First-principles data

reaction MoH2Cp2(g) + 20/3 O3(g) → Mo(s) + 10 CO2(g) + 6 H2(g) | RPBE//rev-vdW-DF2 (remark: this method missed its lab check, putting depositions too far uphill) | electronic reaction energy ΔEr: -50.01 eV | reaction free energy at 200 °C with each gas at 1 bar: -55.61 eV | reaction free energy at 300 °C with each gas at 1 bar: -56.65 eV | reaction free energy at 400 °C with each gas at 1 bar: -57.71 eV
reaction Ru(Me-amd)2(CO)2(g) + Si2H6(g) → Ru(s) + 2 SiH3N(C(CH3)(NCH3))(CH3)(g) + 2 CO(g), Me-amd: N,N'-dimethylacetamidinate | RPBE//rev-vdW-DF2 (remark: this method missed its lab check, putting depositions too far uphill) | electronic reaction energy ΔEr: 0.61 eV | reaction free energy at 200 °C with each gas at 1 bar: -0.85 eV | reaction free energy at 300 °C with each gas at 1 bar: -1.13 eV | reaction free energy at 400 °C with each gas at 1 bar: -1.41 eV
reaction Rh(CH2CHCH2)(CO)2(g) + 21/2 H2O2(g) → Rh(s) + 5 CO2(g) + 13 H2O(g) | r²SCAN+rVV10//rev-vdW-DF2 (remark: this method missed its lab check, putting depositions too far uphill) | electronic reaction energy ΔEr: -35.11 eV | reaction free energy at 200 °C with each gas at 1 bar: -39.14 eV | reaction free energy at 300 °C with each gas at 1 bar: -39.94 eV | reaction free energy at 400 °C with each gas at 1 bar: -40.72 eV